First-principles data

compound  symmetry  system  method  remark  result
yttrium- and gadolinium-doped Pca2_1 HfO2 with the two dopants on 6.25% and 6.25% of the cation sites respectively and 3.12% of the O sites vacant for charge compensation  -  fully relaxed, one Hf28Y2Gd2O62 SQS, uniform switching through the tetragonal P4_2/nmc structure  r2SCAN+rVV10  this method missed its lab check; real films switch at far lower fields  intrinsic coercive field from the path's steepest slope (forward) 9.5 MV/cm; intrinsic coercive field from the path's steepest slope (backward) 2.8 MV/cm
am-InGaZnO4  -  O atom (bonded to 2 In, 1 Ga and 1 Zn; 3.24 Å from the defect) at an O vacancy holding one H (charge -1; as H on metal; the missing O was bonded to 1 In and 2 Ga; nearest metals Ga at 1.7 Å, Ga at 1.8 Å, In at 2.4 Å, Zn at 2.8 Å and Zn at 3.2 Å)  DFT (r2SCAN)  such values missed their lab check; a learned potential made the glass; metals trap two of the electrons, and in HSE06 such forms are almost never as stable as charge +1  quadrupole coupling C_Q of ¹⁷O -1.69 MHz; field-gradient asymmetry η 0.12
tetragonal SrTiO3(001) in a reconstructed, hydroxylated SrO-terminated form with OH shared between two Sr and lattice OH, after adsorption of 0.8 HCl nm⁻²  -  lateral cell area of 1.21 nm²  r2SCAN+rVV10  a rebuilt layer, which a real surface needn't reach  highest occupied level of the slab's upper half (relative to vacuum) -5.46 eV; lowest unoccupied level of the slab's upper half (relative to vacuum) -2.84 eV
pristine (001) facet of monoclinic-phase WO3  -  ordered monolayer of the carboxylic acid C12H22O2 (R-COOH → RCOO* + H*, R = undec-10-enyl, H* on a surface anion)  BEEF-vdW on rev-vdW-DF2 geometries  not checked against measurements; a small difference, which magnifies errors; at one density or more, protons moved, so the layer isn't quite the equation's product  reaction energy per added molecule (on going from 1.84 to 3.69 per nm², negative if favourable) -1.5 eV
α-cristobalite SiO2(101) with 4.9 single silanols per nm²  -  etch step (*O)SiF3 + HF(g) + NH3(g) → *OH + NH3(g) + SiF4(g) (HF breaking the last Si-O back bond, with NH3 as the proton's relay), 1.63 nm² cell  transition-state theory on HSE06-D3(BJ)//r2SCAN+rVV10 with a ωB97M-V cluster correction  r2SCAN+rVV10 missed its lab check on barriers; a barrierless path may exist; a higher saddle may lie on the way; a lower path may exist; a proton is already shared or passed in the adsorbed state; the products lie above the transition state; the saddle covers only a later part of the step  log10 of the rate constant of crossing the barrier in s⁻¹ (from the adsorbed state, 25 °C) 2.1; log10 of the rate constant of crossing the barrier in s⁻¹ (from the adsorbed state, 250 °C) 7.2; log10 of the rate constant of crossing the barrier in s⁻¹ (from the adsorbed state, 600 °C) 9.9
intermediate of the aqueous HF reaction breaking the Si-N linkage in the SiN_x cluster model Si(OH)3-NH2  -  4 further explicit waters, etchant at 1 mol/L, associative path; at this point: adduct  ωB97M-V/SMD//B3LYP-D4  -  Si-N Wiberg bond order (bond to the leaving group) 0.44; intrinsic atomic orbital charge on the central Si 1.91 e; intrinsic atomic orbital charge on the leaving N -0.77 e; Si-F Wiberg bond order (new bond) 0.51
non-crystalline In-Zn oxide of metal composition In:Zn = 1:1  -  Zn atom (bonded to 4 O; 3.95 Å from the defect) at interstitial H (charge -1; as a hydroxyl; nearest metals In at 2.2 Å, Zn at 2.3 Å, Zn at 2.3 Å, Zn at 2.5 Å and Zn at 2.8 Å)  LAK on r2SCAN geometries  such values missed their lab check; a learned potential made the glass; it may ionize in a larger cell; metals trap two of the electrons, and in HSE06 such forms are almost never as stable as charge +1  quadrupole coupling C_Q of ⁶⁷Zn 33.1 MHz
orthorhombic MoN  Pnma, No. 62  chlorine hopping between interstitial positions, parallel to [010], the direction of highest diffusivity, in Cl2 gas at 1 bar, treated as a dilute solid solution with no compound phases, at equilibrium Cl replaces one N and pushes it off its site  RPBE + harmonic transition-state theory on rescaled r2SCAN geometries and vibrations  not checked against measurements; the defect's cell may have distorted, which slightly raises its energy; the small cell strains the interstitial, raising its energy; the small cell strains the saddle, raising its energy; an unconverged hop may be higher; a lower path may have been missed  log10 of the permeability in atoms/(m s) (100 °C) -126.1; log10 of the permeability in atoms/(m s) (400 °C) -62.3; log10 of the permeability in atoms/(m s) (800 °C) -32.6
sapphire (Al2O3)  -  C_Al–Si_Al center, charge +1, C3 symmetry, atom: the defect's Si, with 6 O as neighbours  DFT (r2SCAN)  -  single-atom (Einstein) wavenumber (stiffest axis, with all other atoms held) 532 cm-1; single-atom (Einstein) wavenumber (middle axis, with all other atoms held) 531 cm-1; single-atom (Einstein) wavenumber (softest axis, with all other atoms held) 473 cm-1
O_i in a-Ga-Zn-O (Ga:Zn = 1:2)  -  at a site where it rests at charge 0 as a peroxide ion, with O bonded to Zn at 1.97 Å, Ga at 2.21 Å, Zn at 2.24 Å, and O bonded to Zn at 1.93 Å, Zn at 2.00 Å  HSE06 (relaxed in HSE06)  a learned potential made the glass; not checked against measurements, and a related check on crystals missed; one site in one model; includes a lasting rearrangement of the glass; a lower form of another sort isn't counted  effective correlation energy U -1.44 eV
wurtzite GaN  P63mc  interstitial W, charge +1, spin 1/2, about Cs symmetry, nucleus: Ga with 4 N at 1.93 to 1.96 Å, 4.01 Å from the atom with the most spin, mean of 2 alike  PBEsol on HSE06 geometries  the isotropic part lacks core polarization  isotropic ⁶⁹Ga hyperfine coupling a -7.91 MHz; axial ⁶⁹Ga hyperfine coupling b (A∥ = a + 2b) 1.01 MHz
aqueous H2O2 with NH3 oxidizing the Ge-Ge bond of the germanium model cluster Ge(GeH3)2(OH)-GeH3  -  3 more explicit waters, c(etchant) = 1 mol/L, etchant preassembled, oxidation in multiple steps  r2SCAN-D4/SMD//B3LYP-D4  this method missed its lab check; the change with temperature is unreliable; ωB97M-V's barriers for Ge and SiGe are far above those from measured etch rates  log10 of the Eyring rate per bond in s⁻¹ (80 °C, 1 mol/L of preassociated etchant) 1.6
cubic W  Pm-3n, No. 223  silver hopping between interstitial positions  DFT (r2SCAN)  -  Bader charge of Ag (at the transition state) -0.87 e; magnetic moment of Ag (at the transition state) 0 μB; relaxation volume (at the transition state) 23.4 Å³; shortest Ag-W distance (at the transition state) 2.25 Å
wurtzite AlN  -  Li_Al–S_N center, charge 0, spin 1/2, about Cs symmetry, nucleus: N with 4 Al at 1.89 to 1.90 Å, 2.88 Å from the atom with the most spin  PBEsol on HSE06 geometries  -  isotropic ¹⁴N hyperfine coupling a 1.64 MHz; axial ¹⁴N hyperfine coupling b (A∥ = a + 2b) 2.34 MHz; quadrupole coupling eQVzz/h of ¹⁴N 0.16 MHz; net spin on the atom (in its Voronoi cell) 0.043 electrons
rutile-structured GeO2 (110) surface without adsorbates  -  etch step *OH + *OH → *O + H2O(g) (H2O forming from OH and a neighbouring OH; once the site has reacted with 2 HCl), periodic slab with a lateral area of 1.07 nm²  HSE06-D3(BJ)//r2SCAN+rVV10  not checked against measurements; sensitive to the slab's thickness; the initial surface may have a lower form  reaction energy (to the separated products) 3.24 eV; reaction energy (to the adsorbed products, before desorption) 1.46 eV
adsorbed Sn monomer at a type-B step (triangular microfacet) on Rh(111)  -  -  DFT (PBEsol)  -  energy at the step's foot relative to the terrace -0.820 eV
gaseous MoMeF3  -  name: trifluoro(methyl)molybdenum  G0W0@ωB97X-D3(BJ)//ωB97X-D3(BJ)  not checked against measurements  binding energy of occupied level 7 (counted from the highest, with levels of like energy grouped) 15.5 eV; binding energy of occupied level 8 (counted from the highest, with levels of like energy grouped) 16.2 eV; binding energy of occupied level 9 (counted from the highest, with levels of like energy grouped) 16.4 eV; binding energy of occupied level 10 (counted from the highest, with levels of like energy grouped) 16.6 eV; binding energy of occupied level 11 (counted from the highest, with levels of like energy grouped) 22.6 eV; binding energy of occupied level 12 (counted from the highest, with levels of like energy grouped) 36.0 eV
amorphous indium gallium zinc oxide with an atomic ratio of In:Ga:Zn = 3:2:1  -  In atom (bonded to 5 O; 3.42 Å from the defect) at an O vacancy (charge +2; the missing O was bonded to 1 In and 2 Ga; nearest metals Ga at 1.7 Å, In at 2.4 Å, Ga at 2.9 Å, Ga at 3.0 Å and In at 3.4 Å)  DFT (r2SCAN)  not checked against measurements; a learned potential made the glass; includes a lasting rearrangement of the glass; without the cell's charged background, about 0.2 eV higher per unit of positive charge; with the core hole its sign may differ  initial-state In 1s binding-energy shift (relative to its element's mean in the defect-free film) 0.02 eV; initial-state In 1s binding-energy shift (relative to the same atom without the defect) 0.05 eV
a bilayer of MoSiGeN4 (N-Ge-N-Mo-N-Si-N from the bottom) on WSi2N4 sliding from AbBcBbA BcCaCcB to AbBcBbA CaAbAaC stacking  -  sites lettered from the bottom, anions in capitals, strained to a common lattice  optB86b-vdW  not checked against measurements  lattice constant 2.930 Å; change in the electrostatic potential step (vacuum above minus below) -222.6 mV; switchable 2D polarization (half the magnitude of the change in the vertical dipole per area) 0.986 pC/m; peak interlayer shear stress (out of AbBcBbA BcCaCcB stacking) 565 MPa
baddeleyite-type HfO2  -  Si_Hf–Si_Hf center, lowest-energy structure taken separately for each charge  hybrid DFT (HSE06)  the supercell may bias an open shell's anisotropy; not checked against measurements  slope of the formation energy with tensile biaxial strain in the (001) plane (charge +1, Fermi level at the valence band top) 129 meV/%; slope of the formation energy with tensile strain under uniaxial stress along [100] (charge +1, Fermi level at the valence band top) -3 meV/%
amorphous In-Zn oxide (In:Zn = 2:1)  -  In atom (bonded to 6 O; 3.89 Å from the defect) at an O vacancy holding two H (charge 0; as two H on metals; the missing O was bonded to 2 In and 2 Zn; nearest metals Zn at 2.1 Å, In at 2.3 Å, In at 2.5 Å, In at 3.0 Å and Zn at 3.3 Å)  LAK on r2SCAN geometries  such values missed their lab check, which had only other elements; a learned potential made the glass; includes a lasting rearrangement of the glass  quadrupole coupling C_Q of ¹¹⁵In -75 MHz
non-crystalline In-Zn oxide of metal composition In:Zn = 1:2  -  O atom (of a hydroxyl; neighbours Zn at 1.92 Å (which has 4 O), Zn at 2.02 Å (4 O), In at 2.34 Å (6 O); H at 1.031 Å; 1.03 Å from the defect) at interstitial H (charge +1; as a hydroxyl; nearest metals Zn at 2.3 Å, Zn at 2.4 Å, Zn at 2.5 Å, In at 2.6 Å and Zn at 2.7 Å)  HSE06 ΔSCF on r2SCAN geometries  a learned potential made the glass; includes a lasting rearrangement of the glass; without the cell's charged background, about 0.2 eV higher per unit of positive charge  core-level O 1s binding-energy shift (relative to its element's mean in the defect-free film) 1.42 eV
oxygen-vacancy–fluorine complex near the interface of an amorphous ZrO2 film on amorphous Al2O3  -  0.1 Å into the a-Al2O3 from interface 1  HISS  one site in one model; not checked against measurements  binding energy (positive if bound) relative to a free F atom (charge +1 before and after) 7.31 eV; binding energy (positive if bound) relative to a free F atom (charge 0 before and after) 6.21 eV; binding energy (positive if bound) relative to a free F atom (charge -1 before and after) 5.60 eV; binding energy (positive if bound) relative to a free F atom (Fermi level at the CBM of amorphous ZrO2) 5.64 eV
interstitial Zr inside the layer in free-standing monolayer ZrNCl (β)  -  -  dielectric-dependent range-separated hybrid r2SCAN  the same atoms are lower as another defect; a charge is only barely stable; such values missed their lab check  transition level above valence band (+1/0) 2.47 eV; transition level below conduction band (+1/0) 1.42 eV; transition level relative to the vacuum level (+1/0) -5.50 eV